1. Sr₂Cu(PO₄)₂ [C2/m]: r²SCAN+U shear modulus 31 GPa, Young's modulus E 82 GPa